DFT results

| compound | symmetry | case | functional | remark | result |
|---|---|---|---|---|---|
| Y$_4$Hf$_2$As$_5$P | Cm | +1.2% uniaxial deformation along [010] | r2SCAN meta-GGA | - | longest distance from Y to its first shell of neighbours 2.894 Å; mean transverse strain -0.300 % |
| Mg$_2$Y$_3$ | P4/mmm | under an applied pressure of 1.5 GPa | DFT (PBEsol) | - | reflectance at 589 nm 56.79 %; refractive index at 589 nm 2.841; extinction coefficient at 589 nm 3.398; extinction coefficient at 193 nm 2.029 |
| Ga$_2$AlN$_2$P | Imm2 | - | r2SCAN meta-GGA | - | onset of strong absorption (10 per μm) 3.369 eV; reflectance at 589 nm 23.00 %; refractive index at 589 nm 2.842; extinction coefficient at 589 nm 0.056; refractive index at 193 nm 2.666; extinction coefficient at 193 nm 1.840 |
| CSe$_2$ | P4$_2$/mnm | sheared by +0.75% between the [110] and [001] axes | HSEsol | - | calculated smallest direct gap 3.213 eV |
| HfSnO$_4$ | Pmn2$_1$ | - | PET-OMAD-S (machine-learned potential) | - | volume 12 Å³ per atom |
| PtCu3 | Pm-3m | +1% biaxial strain in the (110) plane | vdW-DF | doubtful | mean Fermi velocity 5.933 10⁵ m/s |
| anti-CdCl2-type Cs2O | R-3m | +1.5% biaxial strain in the (0001) plane | DFT (PBEsol) | without LO-TO splitting | top optical phonon 277 cm⁻¹ |
| RbLiRhF$_6$ | P312 | - | r2SCAN meta-GGA | - | energy of formation -2.4 eV per atom |